Calculated properties

Compound & Symmetry & System & Theory & Remark & Result \\
\hline
γ-Ti3O5 & #15 & Cd_Ti defect (site 1 of 2), 1/12 substitution & r2SCAN & - & substitution energy E_sub 3.71 eV \\
ZrPtSe4 & #12 & I_Se defect (next to 3 Pt), 1/24 substitution & r2SCAN+D3(BJ) & - & theoretical gap between the highest occupied and lowest unoccupied levels 0.000 eV \\
Hf3Sc3Au8 & #38 & - & OFR2 & doubtful: it includes the strain energy of another functional's geometry & formation enthalpy -0.65 eV/atom \\
Ca2Mg3Ag & #194 & Hg_Ag defect, 1/6 substitution & r2SCAN & - & substitution energy E_sub -0.56 eV \\
Ta7NbN8 & C2 & O substituting for N (site 4 of 4), 1 in 24 & MACE-MPA-0 (machine-learned potential) & - & substitution energy E_sub -0.27 eV \\
K6Fe2O5 & #8 & S_O defect (site 2 of 3), 1/10 substitution & PBEsol & - & total magnetization of the cell 0.000 Bohr magnetons; maximum local spin moment 2.988 Bohr magnetons \\
Sc8P3S4 & C2/m & neutral S vacancy (site 2 of 3), 30-atom cell & LDA & - & average DOS within approximately ±0.4 eV of the Fermi level 0.500 states/eV per atom \\
Cs2InBiI6 & R3 & - & r2SCAN & doubtful & hole conductivity effective mass (directional harmonic mean) 0.090 m_0 \\
Ba4SSe3(11-20) surface & #166 & film thickness 6.9 Å & SOGGA & - & electron affinity χ 2.39 eV \\
Mg2Ni3B & #166 & neutral B_Ni defect, 24 atoms per supercell, pure elements as reference & MACE-MPA-0 (machine-learned potential) & - & ΔEf 1.00 eV \\
Au4InSnSb2 & #139 & - & HISS & - & average DOS within approximately ±0.4 eV of the Fermi level 0.393 states/eV per atom \\
Mg3Ga & #221 & - & r2SCAN-L & - & average DOS within approximately ±0.2 eV of the Fermi level 0.385 states/eV per atom; average band velocity magnitude at EF 9.857 10⁵ m/s \\